DFT results

Formula, Space group, System, Method, Remark, Result, measured
CoB, Cmcm, "(010) surface, 14.3 Å film", PBEsol, -, DOS near E_F (about ±0.2 eV) 0.494 states/eV per atom, -
cobalt (Co), -, "film with its surfaces parallel to the (111) planes, around 10 Å in thickness", LDA, "doubtful: a missing or small moment may come from starting with too little spin, or none", DOS near E_F (about ±0.2 eV) 2.508 states/eV per atom, -
(100)-oriented delta-Ni₃Ta surface, -, thickness t = 8.5 Å, LDA, -, DOS near E_F (about ±0.2 eV) 0.708 states/eV per atom, -
SrAg₂As₂ (strontium silver arsenide), "P4/nmm, tetragonal", "(100) surface plane, thickness t = 4.4 Å", LDA, -, DOS near E_F (about ±0.2 eV) 0.495 states/eV per atom, -
ordered PtS₀.₅SeTe₀.₅, "P3m1, trigonal", "two-dimensional (2D) nanosheet, 2-layer stack", PW91, -, DOS near E_F (about ±0.2 eV) 0.252 states/eV per atom, -
(001)-oriented B31 nickel monosilicide surface, -, thickness t = 11.2 Å, PBEsol, -, DOS near E_F (about ±0.2 eV) 0.402 states/eV per atom, -
Co-Fe compound CoFe, "Cmme, orthorhombic", -, PBEsol, -, DOS near E_F (about ±0.2 eV) 1.127 states/eV per atom; mean Fermi velocity ⟨v_F⟩ 2.704 10⁵ m/s; spin polarization near E_F -57.50 %; largest on-site spin moment 2.419 μ_B, "CoFe (Pm-3m): ordered moment = 2.8 μB (for Fe, ordered alloy, approximate, neutron diffraction and magnetization)"
CoSe, P63/mmc, "(10-10) surface, 9.2 Å film", PBE, -, DOS near E_F (about ±0.2 eV) 0.953 states/eV per atom, -
Ta-V compound TaV, "Cmmm, orthorhombic", "(100) surface plane, thickness t = 4.8 Å", PBEsol, -, DOS near E_F (about ±0.2 eV) 0.926 states/eV per atom, -
ε-SnAg₃, "Pmmn, orthorhombic", -, PBE, -, DOS near E_F (about ±0.2 eV) 0.277 states/eV per atom, -
Hf-Ta compound HfTa, "R-3m, rhombohedral", "(11-20) surface plane, thickness t = 7.6 Å", r²SCAN, -, DOS near E_F (about ±0.2 eV) 1.337 states/eV per atom, -
Be-Ni compound BeNi, -, "film with its surfaces parallel to the (110) planes, ca. 11 Å thick, outermost beryllium exchanged for titanium", PBEsol, -, DOS near E_F (about ±0.2 eV) 0.710 states/eV per atom, -
BiSbTe4, C2/m, -, r²SCAN, -, DOS near E_F (about ±0.2 eV) 0.523 states/eV per atom, -
NbW2Mo3, Amm2, "(010) surface, 4.5 Å film", PBE, -, DOS near E_F (about ±0.2 eV) 1.183 states/eV per atom, -
gallium antimonide (GaSb), "I-4m2, tetragonal", "(100) surface plane, thickness t = 8.2 Å", r2SCAN+D3(BJ), -, DOS near E_F (about ±0.2 eV) 0.387 states/eV per atom, -
Ir-Pt compound IrPt₄, "I4/m, tetragonal", "(001) surface plane, thickness t = 7.9 Å", PBE, -, DOS near E_F (about ±0.2 eV) 1.575 states/eV per atom, -